Within DFT-r2SCAN, Ir-site Cu at the coincidence interface of IrAl(110) on O-terminated α-quartz SiO2(0001) (most stable site, one solute atom per 1.27 nm², matched at 10:6 surface cells, rotated by 0°, SiO2 strained by 1.4% and -0.6%) (remark: an idealized interface, with no sites tried inside the SiO2; the partner has distorted; the host has moments that may be an artifact) is found to have a shortest Cu-Ir distance from the solute of 2.61 Å, a shortest Cu-Al distance from the solute of 2.75 Å, a shortest Cu-O distance from the solute of 3.54 Å, a Bader charge of the Cu solute of 0.17 e and a Voronoi volume of the Cu solute of 17.7 Å³.